Task: estimate the LDA result for V(Zn)⁰ in orthorhombic BaCaZnTe₃ (#63) (36-atom supercell, elemental reference states) (remark: doubtful: it includes the strain energy of another functional's geometry).
Answer: formation energy 2.24 eV

Task: estimate the r2SCAN result for Ni(Mn)⁰ in tetragonal MnFePd₃Ni₃ (#99) (32-atom supercell, elemental reference states).
Answer: formation energy 1.47 eV